Calculated properties

Formula  Symmetry  Method  Remark  Result
PbZrO4  I41md  r²SCAN+SOC  -  undoped carriers of each sign (900 K) 1.8e+16 per cm³
SbAsTeSe2  R3m  r²SCAN+SOC  The undoped crystal's own electrons and holes change the coefficient by 10 μV/K or more up to 10¹⁹ per cm³ at 600 K and up to 10²⁰ at 900 K, and the second set's often at heavier doping and lower temperature too. Those values hang on the gap, and on giving electrons and holes the same relaxation time. r2SCAN usually makes a gap too narrow. HSE06 gives these bands a gap of 0.32 eV  undoped carriers of each sign (300 K) 6.5e+16 per cm³; undoped carriers of each sign (600 K) 1.7e+18 per cm³; undoped carriers of each sign (900 K) 1e+19 per cm³
Sc4GeTe4  C2/m  HSE06+SOC  -  undoped carriers of each sign (300 K) 1.3e+20 per cm³; undoped carriers of each sign (600 K) 1.5e+20 per cm³; undoped carriers of each sign (900 K) 1.8e+20 per cm³
InKTe₂  #140  HSE06+SOC  -  undoped carriers of each sign (900 K) 4.5e+15 per cm³
S₂TlY  #166  r²SCAN+SOC  -  undoped carriers of each sign (900 K) 3.7e+15 per cm³
AsAuS  #29  r²SCAN+SOC  The undoped crystal's own electrons and holes change the coefficient by 10 μV/K or more up to 10¹⁸ per cm³ at 600 K and up to 10¹⁹ at 900 K, and the second set's often at heavier doping and lower temperature too. Those values hang on the gap, and on giving electrons and holes the same relaxation time. r2SCAN usually makes a gap too narrow. HSE06 gives these bands a gap of 0.84 eV  undoped carriers of each sign (300 K) 9.7e+14 per cm³; undoped carriers of each sign (600 K) 5e+17 per cm³; undoped carriers of each sign (900 K) 5.8e+18 per cm³
zinc-blende CdS  F-43m  r²SCAN+SOC  -  undoped carriers of each sign (900 K) 3.3e+15 per cm³
half-Heusler LiInSn  F-43m  r²SCAN+SOC  The undoped crystal's own electrons and holes change the coefficient by 10 μV/K or more up to 10²⁰ per cm³ at 300 K, up to 10²⁰ at 600 K and up to 10²⁰ at 900 K, and the second set's often at heavier doping and lower temperature too. Those values, of which some even have their sign reversed, hang on the overlap, and on giving electrons and holes the same relaxation time. r2SCAN can close a real gap. HSE06 gives these bands no gap  undoped carriers of each sign (300 K) 7.9e+19 per cm³; undoped carriers of each sign (600 K) 9.5e+19 per cm³; undoped carriers of each sign (900 K) 1.3e+20 per cm³
Ag₂Se  #62  HSE06+SOC  -  undoped carriers of each sign (300 K) 8.9e+16 per cm³; undoped carriers of each sign (600 K) 4e+18 per cm³; undoped carriers of each sign (900 K) 1.8e+19 per cm³
CdCu₂GeSSe₃  #8  HSE06+SOC  -  undoped carriers of each sign (600 K) 1.1e+15 per cm³; undoped carriers of each sign (900 K) 6e+16 per cm³
BaCdSbF  P4/nmm  HSE06+SOC  -  undoped carriers of each sign (600 K) 5.3e+16 per cm³; undoped carriers of each sign (900 K) 8.1e+17 per cm³
CdTe₂Zn  #8  HSE06+SOC  -  undoped carriers of each sign (900 K) 8.2e+14 per cm³
CuIn2AsS2  I-4m2  r²SCAN+SOC  The undoped crystal's own electrons and holes change the coefficient by 10 μV/K or more up to 10¹⁹ per cm³ at 300 K, up to 10²⁰ at 600 K and up to 10²⁰ at 900 K, and the second set's often at heavier doping and lower temperature too. Those values, of which some even have their sign reversed, hang on the overlap, and on giving electrons and holes the same relaxation time. r2SCAN can close a real gap. HSE06 gives these bands a gap of 0.63 eV  undoped carriers of each sign (300 K) 2.2e+18 per cm³; undoped carriers of each sign (600 K) 9.1e+18 per cm³; undoped carriers of each sign (900 K) 2.3e+19 per cm³
O1-NiO₂  -  r²SCAN+U+SOC  The undoped crystal's own electrons and holes change the coefficient by 10 μV/K or more up to 10¹⁸ per cm³ at 900 K, and the second set's often at heavier doping and lower temperature too. Those values hang on the gap, and on giving electrons and holes the same relaxation time. HSE06 gives these bands a gap of 2.48 eV  undoped carriers of each sign (900 K) 1.2e+17 per cm³
PRuSb  #31  r²SCAN+SOC  The undoped crystal's own electrons and holes change the coefficient by 10 μV/K or more up to 10¹⁸ per cm³ at 300 K, up to 10²⁰ at 600 K and up to 10²⁰ at 900 K, and the second set's often at heavier doping and lower temperature too. Those values hang on the gap, and on giving electrons and holes the same relaxation time. r2SCAN usually makes a gap too narrow. HSE06 gives these bands a gap of 0.61 eV  undoped carriers of each sign (300 K) 4.1e+17 per cm³; undoped carriers of each sign (600 K) 1.2e+19 per cm³; undoped carriers of each sign (900 K) 5.2e+19 per cm³
InSiTe₃  #162  r²SCAN+SOC  The undoped crystal's own electrons and holes change the coefficient by 10 μV/K or more up to 10¹⁸ per cm³ at 600 K and up to 10¹⁹ at 900 K, and the second set's often at heavier doping and lower temperature too. Those values, of which some even have their sign reversed, hang on the gap, and on giving electrons and holes the same relaxation time. r2SCAN usually makes a gap too narrow. HSE06 gives these bands a gap of 0.81 eV  undoped carriers of each sign (300 K) 2.4e+14 per cm³; undoped carriers of each sign (600 K) 2.3e+17 per cm³; undoped carriers of each sign (900 K) 3.5e+18 per cm³
Sr2PdO3  Immm  r²SCAN+SOC  The undoped crystal's own electrons and holes change the coefficient by 10 μV/K or more up to 10¹⁹ per cm³ at 600 K and up to 10²⁰ at 900 K, and the second set's often at heavier doping and lower temperature too. Those values, of which some even have their sign reversed, hang on the gap, and on giving electrons and holes the same relaxation time. r2SCAN usually makes a gap too narrow. HSE06 gives these bands a gap of 2.03 eV  undoped carriers of each sign (300 K) 3.1e+15 per cm³; undoped carriers of each sign (600 K) 2.1e+18 per cm³; undoped carriers of each sign (900 K) 2.2e+19 per cm³
C₈N₈Ni₂W  #140  r²SCAN+SOC  The undoped crystal's own electrons and holes change the coefficient by 10 μV/K or more up to 10¹⁸ per cm³ at 900 K, and the second set's often at heavier doping and lower temperature too. Those values hang on the gap, and on giving electrons and holes the same relaxation time. r2SCAN usually makes a gap too narrow  undoped carriers of each sign (600 K) 3.3e+15 per cm³; undoped carriers of each sign (900 K) 3.3e+17 per cm³
InSeF  C2/m  r²SCAN+SOC  -  undoped carriers of each sign (900 K) 9.9e+15 per cm³
Bi₂Se₂Te  #160  HSE06+SOC  -  undoped carriers of each sign (300 K) 5.8e+17 per cm³; undoped carriers of each sign (600 K) 4e+18 per cm³; undoped carriers of each sign (900 K) 1.4e+19 per cm³
Ag2MgSnTe4  I-42m  r²SCAN+SOC  The undoped crystal's own electrons and holes change the coefficient by 10 μV/K or more up to 10¹⁹ per cm³ at 600 K and up to 10¹⁹ at 900 K, and the second set's often at heavier doping and lower temperature too. Those values, of which some even have their sign reversed, hang on the gap, and on giving electrons and holes the same relaxation time. r2SCAN usually makes a gap too narrow. HSE06 gives these bands a gap of 0.64 eV  undoped carriers of each sign (300 K) 1.8e+16 per cm³; undoped carriers of each sign (600 K) 1e+18 per cm³; undoped carriers of each sign (900 K) 7.3e+18 per cm³
SSc₄Se₅  #12  r²SCAN+SOC  The undoped crystal's own electrons and holes change the coefficient by 10 μV/K or more up to 10²⁰ per cm³ at 300 K, up to 10²⁰ at 600 K and up to 10²¹ at 900 K, and the second set's often at heavier doping and lower temperature too. Those values, of which some even have their sign reversed, hang on the overlap, and on giving electrons and holes the same relaxation time. r2SCAN can close a real gap. HSE06 gives these bands a gap of 0.40 eV  undoped carriers of each sign (300 K) 4.1e+19 per cm³; undoped carriers of each sign (600 K) 7.9e+19 per cm³; undoped carriers of each sign (900 K) 1.3e+20 per cm³
IrPSb  #14  r²SCAN+SOC  The undoped crystal's own electrons and holes change the coefficient by 10 μV/K or more up to 10¹⁸ per cm³ at 900 K, and the second set's often at heavier doping and lower temperature too. Those values hang on the gap, and on giving electrons and holes the same relaxation time. r2SCAN usually makes a gap too narrow. HSE06 gives these bands a gap of 1.39 eV  undoped carriers of each sign (600 K) 7.6e+15 per cm³; undoped carriers of each sign (900 K) 5e+17 per cm³
Ba₄C₂CuLiO₁₀  #121  r²SCAN+SOC  The undoped crystal's own electrons and holes change the coefficient by 10 μV/K or more up to 10¹⁸ per cm³ at 900 K, and the second set's often at heavier doping and lower temperature too. Those values hang on the gap, and on giving electrons and holes the same relaxation time. r2SCAN usually makes a gap too narrow. HSE06 gives these bands a gap of 2.69 eV  undoped carriers of each sign (900 K) 6.8e+16 per cm³